DFT results

We ran r2SCAN+D3(BJ)-ATM on a Cd-for-Sc substitution in wolframite-type ScTaO$_4$ (site fraction 1/4) and found that its net magnetic moment of the simulation cell (spin only) is 1 μ_B and its highest spin magnetic moment among all atomic sites is 0.198 μ_B. When a neutral Pt vacancy in PtPd2Cu9 (P4/mmm) (48-atom cell) is calculated with r2SCAN+SOC, the density of states N(E) averaged over approximately E$_F$ ± 0.4 eV is 0.365 states/eV per atom. When triclinic Cd$_3$Hg$_2$STe$_4$ (P1, No. 1) is calculated with HSE06 hybrid DFT, the formation enthalpy is -0.48 eV per atom. We ran DFT (PBEsol) on triclinic Sr$_2$IrBiO$_6$ (P-1, No. 2) (remark: not the ground state) and found that its density of states N(E) averaged over approximately E$_F$ ± 0.4 eV is 0.506 states/eV per atom, its spin polarization around the Fermi energy is -20.52 %, its isotropic shear modulus μ (Hill approximation) is 27.18 GPa, its E$_{Hill}$ is 76.16 GPa, its highest zone-center phonon frequency of the computed cell is 630.8 1/cm and its highest spin magnetic moment among all atomic sites is 0.531 μ_B. When Hf substituting for Mo (next to 6 Mo, 4 Nb and 4 Ti) in Ti2NbMo3 (C2) (1 in 12) is calculated with DFT (PBEsol), the substitution energy E$_{sub}$ is 0.62 eV. We ran optB88-vdW on a Sb-for-Se substitution (site 4 of 4) in triclinic TiSnPt$_2$Se$_8$ (P-1, No. 2) (site fraction 1/16) and found that its density of states N(E) averaged over approximately E$_F$ ± 0.4 eV is 0.320 states/eV per atom. When a (100)-cut slab of Sc$_2$Al$_3$Ge$_2$ (film thickness ~10 Å, plane indexed on the ordered lattice, In replacing the outermost Al atoms) is calculated with HSE06 hybrid DFT, the density of states N(E) averaged over approximately E$_F$ ± 0.2 eV is 0.354 states/eV per atom. We ran r2SCAN-L on the (010) surface of Ag2GaS3 (Cc) (17.9 Å film) and found that its work function Φ is 6.00 eV. We ran DFT (PBEsol) on a F-for-O substitution (site 3 of 5) in triclinic SrBiVO$_5$ (P-1, No. 2) (site fraction 1/20) and found that its net magnetic moment of the simulation cell (spin only) is 1 μ_B and its highest spin magnetic moment among all atomic sites is 0.233 μ_B. We ran r2SCAN meta-GGA on Ir4CuAlGa2 (Amm2) and found that its mean atomic volume is 13.4 Å^3/atom. When Ca2NbN3 (C2/c) is calculated with TPSS, the mean atomic volume is 15.5 Å^3/atom. When a 2D sheet of monoclinic VSn$_2$PtS$_8$ (Cm, No. 8) (2L) is calculated with HSE06+D3(BJ), the calculated band-gap energy is 0.72 eV. When rhombohedral Pt$_4$Bi$_3$SbAs$_4$ (R3, No. 146) is calculated with HSE06 hybrid DFT (remark: doubtful: it includes the strain energy of another functional's geometry), the formation enthalpy is -0.50 eV per atom. We ran DFT-LDA on an As-for-Sb substitution (5-fold site) in a sheet of InSb$_2$S$_4$F (site fraction 1/8) (remark: doubtful) and found that its CBM depth below vacuum is 4.46 eV. We ran r2SCAN meta-GGA on cubic Sc$_2$AgGa (Fm-3m, No. 225) and found that its density of states N(E) averaged over approximately E$_F$ ± 0.4 eV is 0.697 states/eV per atom. We ran r2SCAN+rVV10 on tetragonal AgTaO$_3$(100) (8.3 Å thick film) (remark: doubtful: it includes the strain energy of another functional's geometry) and found that its surface energy σ is 1.45 J/m².